Computed values

Mg4Pt3 (R-3m) by HSE06 => calculated E_gap 0.00 eV